Calculated properties

crystal, space group, system, method, result
BaPbPI, Pmm2, at 1 GPa, hybrid DFT (HSE06), calculated bandgap 0.5 eV
Nb₂WMoS₈, P6̄m2, -0.5% uniaxial strain along [11-20], rev-vdW-DF2, atomic volume 18 Å³ per atom